DFT results

[HISS + transition-state theory with a kT/h prefactor] oxygen vacancy (V_O) close to the interface of arsenic-terminated In₀.₅Ga₀.₅As(001) with Al₂O₃, 1.0 Å into the amorphous Al2O3 from interface 1, the upper As-terminated (001) face of In0.5Ga0.5As against Al2O3, total charge +1, reaction: H in the O vacancy → the vacancy + H on a nearby anion (remark: one path at one site in one model; more than one step, with one saddle converged; not checked against measurements): common logarithm of the forward rate coefficient in s⁻¹, with zero-point correction, at 125 °C = -14.1, common logarithm of the forward rate coefficient in s⁻¹, with zero-point correction, at 400 °C = -2.9, log10 of the backward rate constant in s⁻¹, including ZPE correction, at 125 °C = 7.7, log10 of the backward rate constant in s⁻¹, including ZPE correction, at 400 °C = 10.0
[HISS] beta-Si₃N₄ in P6₃/m, substitutional O on the N site, 3-fold Si-coordinated N site, mean distance 1.74 Å, total magnetic moment 1 μB for q = -2 and 0 μB for q = -3, metastable configuration for q = -2 (remark: it has rearranged away from the named sites; one charge is never the lowest (negative U); such values missed their lab check): PL band width W(0 K) for electron capture by the -2 state = 0.63 eV, photoluminescence linewidth at 0 K for recombination of a valence-band hole with the defect in charge state -3 = 0.63 eV
[transition-state theory on optB88-vdW//r²SCAN+rVV10] bare Ru(0001), reaction Ru(acac)2(CO)2 → Ru(acac)2(CO)* + CO* (Ru(acac)2(CO)2 = bis(acetylacetonato)dicarbonylruthenium) at a full inhibitor layer of aniline (bound by aniline → C6H6N* + ½ H2; 1.9 per nm²), 1.57 nm² cell, gas at 10 Pa (remark: not checked against measurements; the product can fall back, so it assumes a further step that takes 1 s; with estimated vibrations): log10 of the site-normalised net rate (s⁻¹) at 150 °C, parallel reactions not considered = 0.8, log10 of the site-normalised net rate (s⁻¹) at 250 °C, parallel reactions not considered = 0.8, log10 of the site-normalised net rate (s⁻¹) at 350 °C, parallel reactions not considered = 0.8
[HSE] wurtzite ZnO in P6₃mc, pair made of substitutional N on the O site and an O vacancy, charge 0, spin 1/2, about Cs symmetry, nucleus: O with 4 Zn at 1.94 to 1.99 Å, 1.94 Å from the atom with the most spin, mean of 2 alike, the higher in isotropic coupling's size of 2 such (remark: this charge is never the stable one): p contribution to the site's PAW-sphere spin magnetisation = 0.018 electrons
[r²SCAN+rVV10 + spin-orbit coupling] free-standing 1T-HfS₂ ML with OH in place of one S atom (remark: a shallow level, mostly set by the cell's size; depends on the cell's size; such values missed their lab check): (+1/0) defect level above the top of the valence band = 1.35 eV, (+1/0) defect level below the bottom of the conduction band = 0.21 eV, ε(+1/0) vs. vacuum = -5.29 eV
[GGA-PBEsol] rutile-type TiO₂ with 1 Zr substituted for Ti per 8 formula units, (101) film coherently strained to SnO₂, space group P1, axes of the ideal rutile cell (remark: not checked against measurements; for one orientation of the dopants; undoped rutile TiO2 comes out much too soft; includes local shifts around the defects): site-averaged Ti polar displacement δa = 0.033 Å, site-averaged Ti polar displacement δb = 0.034 Å, mean polar off-centring of titanium along the c axis = 0.011 Å
[B2GP-PLYP-D3(BJ)//ωB97X-D3(BJ)] gaseous MoH4, name: molybdenum tetrahydride (remark: the singlet is spin-contaminated, so the true gap is probably about twice this): electronic energy of the singlet state with respect to the triplet state = 0.47 eV
[RPBE//rev-vdW-DF2] the reaction CH3CH2CH3* → CH3CHCH3* + H* on Mo/Si-terminated tetragonal MoSi2(110) (remark: not checked against measurements): reaction energy with each species adsorbed separately = 0.77 eV
[LAK on r²SCAN geometries] amorphous InGaZnO4 of low density (4.75 g/cm³), Ga atom (bonded to 4 O at 1.83 to 1.93 Å), defect-free, quenched sample 6 (remark: such values missed their lab check; a learned potential made the glass): C_Q(⁷¹Ga) = 23.2 MHz
[PBE0-D3(BJ)/SMD//B3LYP-D4 with 12 explicit outer waters] the aqueous equilibrium [Co(C2H5O7P2)(H2O)4]⁻ ⇌ [Co(C2H4O7P2)(H2O)4]²⁻ + H⁺, ligand, in any protonation state: 1-hydroxyethane-1,1-diphosphonate (remark: the same calculation in ωB97M-V/SMD missed its lab check; the method's mean absolute error on like measurements is 2.2 log units): acid dissociation exponent at 25 °C = 6.0
[ωB97M-V//ωB97X-D3(BJ)] gaseous Y(vinyl)Cl, name: chloro(vinyl)yttrium (remark: not checked against measurements): adiabatic ionization energy = 5.91 eV
[r²SCAN] cubic Nb in Im3̄m, unsupported nanowire of diameter 1.34 nm with its axis along [110], made, 36-atom repeat unit, axial transport at 300 K (remark: not checked against measurements; magnetic here, unlike the bulk, perhaps spuriously; functionals differ widely on its moments; the k-mesh may miscount a channel): ballistic Landauer conductance at μ − EF = -0.2 eV = 11.4 G₀, ballistic Landauer conductance at μ − EF = -0.1 eV = 11.1 G₀, ballistic Landauer conductance at μ − EF = +0.1 eV = 10.6 G₀, ballistic Landauer conductance at μ − EF = +0.2 eV = 10.7 G₀
[PBE0-D3(BJ) on r²SCAN+rVV10 geometries] amorphous-phase Ta₂O₅, reaction Ta-O + HF → Ta-F + H-O of one molecule with one Ta-O bond, single reaction site picked for a low TS: breaking bond 2.06 Å, first shell of attacked Ta 5 O, first shell of leaving O 2 Ta, angle at leaving atom 139° (remark: barely checked against measurements; a learned potential made the glass; probably about 0.2 eV too low, to judge by coupled cluster on molecules; the search is unsure in glasses with a metal; the attacked bond doesn't fully break): transition state energy ETS (referenced to the free gas and pristine glass) = -0.18 eV
[rev-vdW-DF2] reaction Rh(C2H4)2(acac)(g) + 3/2 N2H4(g) → Rh(s) + 2 C2H4(g) + 3 HCN(g) + 2 CO(g) + 5 H2(g), acac: acetylacetonate (remark: this method missed its lab check, putting depositions too far uphill): ΔE_elec of reaction = 6.91 eV, free energy change of the reaction at 200 °C, 1 bar of each gas = -1.10 eV, free energy change of the reaction at 300 °C, 1 bar of each gas = -2.45 eV, free energy change of the reaction at 400 °C, 1 bar of each gas = -3.81 eV
[r²SCAN+rVV10] orthorhombic (Pca2_1) Hf₀.₅Zr₀.₅O₂(001) ferroelectric capacitor with Ta-terminated TaN(111) electrodes at zero bias, 4 cation planes thick, ordered alloy, rock-salt TaN strained to fit the film, abrupt single-domain model, polarization counted from cubic fluorite, at the interface that the polarization points toward (remark: not checked against measurements; an electrode reconstructed): area-normalised count of contacts from film oxygen to electrode tantalum = 10.1 per nm², closest O(film)···Ta(electrode) contact = 2.01 Å, interatomic distance averaged over O(film)···Ta(electrode) contacts = 2.15 Å, area-normalised count of contacts from film zirconium to electrode tantalum = 16.4 per nm², closest Zr(film)···Ta(electrode) contact = 2.88 Å, interatomic distance averaged over Zr(film)···Ta(electrode) contacts = 3.36 Å
[rev-vdW-DF2] decomposition of chemisorbed or physisorbed AlBr₂ to surface-bound AlBr and Br on Al/Sc-terminated Al₃Sc(111): r(Al···Br) of the scissile bond in the transition structure = 3.17 Å, absolute value of the transition-state imaginary frequency, frozen slab = 61 1/cm, total net Bader charge of the adsorbed species in the TS geometry = -0.73 e, zero-point energy contribution to the forward activation barrier = -0.01 eV
[PBEsol + dilute-defect thermodynamics with r²SCAN vibrations] cubic AlRu in Pm3̄m, Ru vacancy (remark: the same calculation in r2SCAN missed its lab check on diffusion in compounds; uses lower magnetic states in which it wasn't relaxed): log₁₀ of the thermal-equilibrium defect concentration per lattice site at 400 °C at exact stoichiometry = -11.2, log10 of the equilibrium defect site fraction (per lattice site) at 400 °C, 0.2 at.% Al excess = -8.5, log10 of the equilibrium defect site fraction (per lattice site) at 400 °C, 0.2 at.% Ru excess = -13.9
[r²SCAN-D4//ωB97X-D3(BJ)] dissociation of gaseous VO(NH₂)₂ into VO(NH₂) and NH₂ (remark: not checked against measurements): D_0 = 4.29 eV
[B2GP-PLYP-D3(BJ)//ωB97X-D3(BJ)] the gas-phase dissociative ionization e⁻ + HOF → OH⁺ + F + 2 e⁻ (remark: not checked against measurements): reaction threshold energy from thermochemistry at 0 K = 14.78 eV
[B3LYP-D4/C-PCM] first transition state in the aqueous cleavage of the Si-B bond of Si(OH)3-BH3⁻ (a cluster model of boron-doped silicon) by OH⁻, 3 further explicit waters, etchant at 1 mol/L, dissociative path; at this point: Si-B breaks and 2 H transfers (remark: continuum solvation is poor at so high a charge): Si–B(leaving group) distance = 2.081 Å, magnitude of the imaginary wavenumber = 1379 1/cm
[r²SCAN+rVV10] free-standing (101) slab of polar orthorhombic (Pca21) Hf₀.₅Zr₀.₅O₂ with 8 cation layers, polar axis c, Hf and Zr in alternate planes, in-plane lattice relaxed, with areas as cut, with 1 × (OH⁻ added on the positive face and H⁺ added on the negative face) per 37 Å² cell (remark: not checked against measurements): fraction of the bulk polar displacement present at the slab centre, along the bulk polar direction = 117 %, in-plane polar displacement of cations relative to anions at the film centre (magnitude) = 0.244 Å, surface-normal component of the polar displacement at mid-thickness (cations vs. anions, toward the positive face) = 0.234 Å
[r²SCAN] monoclinic HfO₂, pair made of substitutional C on the O site and substitutional In on the Hf site, charge +3, at a 3-fold site of O, C1 symmetry, local vibrational mode: the highest of 3 (remark: its lab check passed, but had no case like this; the structure may be metastable in r2SCAN): Δω_harm (¹²C→¹³C at defect C) = -29.1 1/cm, ¹⁶O → ¹⁸O isotope shift of the harmonic frequency for an O atom 1.40 Å from the defect C atom = -9.3 1/cm
[rev-vdW-DF2] Mo(CH₂CHCH₂)₂* + H* → Mo(CH₂CHCH₂)* + CH₃CHCH₂* step on the (110) surface of Mo (remark: this method puts whole depositions too far uphill): reaction energy with each species adsorbed separately = 0.99 eV
[r²SCAN+rVV10] clean (001) surface of germanium with 2×1 periodicity, reaction SiH2(g) → SiH2* (addition to dangling bonds; the Si atom bridges the two sites) at the two atoms of one dimer (bare Ge and bare Ge), surface cell area 2.56 nm² (remark: not checked against measurements; a structure isn't fully relaxed): overall reaction energy, from the separated reactants to the product = -3.17 eV